DFT results

Ca₆Zn₂₃ [Fm-3m]; r²SCAN+rVV10; shear modulus μ 44 GPa; Young's modulus 108 GPa